DFT results

Crystal & Case & Theory & Remark & Result \\
\hline
gaseous AlCpH2 & name: (cyclopentadienyl)dihydridoaluminium & B2GP-PLYP-D3(BJ)//ωB97X-D3(BJ) & not checked against measurements; the ion is at best metastable & adiabatic EA (anion rearranges during geometry optimization) 0.16 eV; vertical electron detachment energy of the rearranged anion 1.18 eV \\
gaseous FeCl(CO)2 & name: dicarbonylchloroiron & ωB97M-V//ωB97X-D3(BJ) & not checked against measurements; unsure, as CCSD(T) disagrees; a ground state's spin is unsure; spin-contaminated & adiabatic electron affinity (AEA) 1.81 eV \\
gaseous dmae & name: 2-dimethylaminoethoxyl radical & CCSD(T)//ωB97X-D3(BJ) & - & adiabatic electron affinity (AEA) 1.84 eV \\
gaseous CoCp & name: (cyclopentadienyl)cobalt & PBE0-D3(BJ)//ωB97X-D3(BJ) & not checked against measurements; a structure keeps a stray imaginary mode & adiabatic electron affinity (AEA) 0.80 eV; vertical detachment energy of the anion 0.83 eV \\
gaseous TeF3 & name: tellurium trifluoride & ωB97M-V//ωB97X-D3(BJ) & - & adiabatic electron affinity (AEA) 3.03 eV \\
gaseous MoO2Br & name: bromodioxomolybdenum & PBE0-D3(BJ)//ωB97X-D3(BJ) & not checked against measurements; a ground state's spin is unsure & adiabatic electron affinity (AEA) 2.55 eV; vertical detachment energy of the anion 2.91 eV \\
gaseous NiPr2 & name: diisopropylaminyl radical & ωB97M-V//ωB97X-D3(BJ) & - & adiabatic electron affinity (AEA) 0.74 eV \\
gaseous NS & name: nitrogen monosulfide & B2GP-PLYP-D3(BJ)//ωB97X-D3(BJ) & - & adiabatic electron affinity (AEA) 1.23 eV \\
gaseous SnCl2(NHMe) & name: dichloro(methylamido)tin & ωB97M-V//ωB97X-D3(BJ) & not checked against measurements & adiabatic electron affinity (AEA) 3.36 eV \\
gaseous GeEt3Cl & name: chlorotriethylgermane & ωB97M-V//ωB97X-D3(BJ) & not checked against measurements; the ion is at best metastable; a dipole-bound anion wouldn't show in this basis & adiabatic electron affinity (AEA) -0.32 eV \\
gaseous SCl & name: sulfur monochloride & r²SCAN-D4//ωB97X-D3(BJ) & this method's mean absolute error is over its lab check's limit & adiabatic electron affinity (AEA) 2.34 eV \\
gaseous H5B3N3 (SMILES [B]1NBNBN1) & - & ωB97M-V//ωB97X-D3(BJ) & not checked against measurements & adiabatic electron affinity (AEA) 0.31 eV \\
gaseous hmds & name: bis(trimethylsilyl)aminyl radical & B2GP-PLYP-D3(BJ)//ωB97X-D3(BJ) & - & adiabatic electron affinity (AEA) 2.62 eV \\
gaseous C2F5CH2OH & name: 2,2,3,3,3-pentafluoro-1-propanol & ωB97M-V//ωB97X-D3(BJ) & not checked against measurements & AEA to a weakly bound anionic complex of fragments 0.22 eV \\
gaseous CH2FCH2F & name: 1,2-difluoroethane & PBE0-D3(BJ)//ωB97X-D3(BJ) & not checked against measurements; the ion is at best metastable; a dipole-bound anion wouldn't show in this basis & AEA to a weakly bound anionic complex of fragments -0.69 eV \\
gaseous Hf(NEtMe)4 & name: tetrakis(ethylmethylamido)hafnium (TEMAH) & r²SCAN-D4//ωB97X-D3(BJ) & not checked against measurements; more diffuse functions might bind the anion more; the ion is at best metastable & adiabatic electron affinity (AEA) -0.57 eV; vertical detachment energy of the anion 0.34 eV \\
gaseous CrI & name: chromium monoiodide & CCSD(T)//ωB97X-D3(BJ) & not checked against measurements; a ground state's spin is unsure & adiabatic electron affinity (AEA) 1.37 eV \\
gaseous SiHF2Br & name: bromodifluorosilane & ωB97M-V//ωB97X-D3(BJ) & not checked against measurements & adiabatic electron affinity (AEA) 0.09 eV; vertical detachment energy of the anion 2.45 eV \\
gaseous AlMe2(iPr) & name: isopropyldimethylaluminium & r²SCAN-D4//ωB97X-D3(BJ) & not checked against measurements; the ion is at best metastable & adiabatic electron affinity (AEA) 0.20 eV; vertical detachment energy of the anion 0.87 eV \\
gaseous C2F3I & name: trifluoroiodoethylene & B2GP-PLYP-D3(BJ)//ωB97X-D3(BJ) & not checked against measurements & adiabatic electron affinity (AEA) 0.96 eV; vertical detachment energy of the anion 2.58 eV \\
gaseous In(NMe3) & name: (trimethylamine)indium & PBE0-D3(BJ)//ωB97X-D3(BJ) & not checked against measurements; more diffuse functions might bind the anion more; the ion is at best metastable; a dipole-bound anion wouldn't show in this basis & adiabatic electron affinity (AEA) 0.14 eV \\
gaseous Co(CO)2 & name: dicarbonylcobalt & r²SCAN-D4//ωB97X-D3(BJ) & not checked against measurements; the double hybrid and the other functionals disagree; a ground state's spin is unsure & adiabatic electron affinity (AEA) 1.04 eV; vertical detachment energy of the anion 1.09 eV \\
gaseous SiMe & name: methylsilicon & PBE0-D3(BJ)//ωB97X-D3(BJ) & this method's mean absolute error is over its lab check's limit & adiabatic electron affinity (AEA) 0.90 eV \\
gaseous MnI(CO)2 & name: dicarbonyliodomanganese & ωB97M-V//ωB97X-D3(BJ) & not checked against measurements; spin-contaminated & adiabatic electron affinity (AEA) 1.69 eV \\